Simulation summary

At the r2SCAN+U+rVV10 level, LaFeSnO5 (P4/nmm, no. 129) shows a total magnetic moment per atom of 0.00 μB per atom.
At the r2SCAN level, Ni3Pd11Sb2(010) surface (Pmmn, no. 59) shows a surface energy per unit area of 1.49 J/m².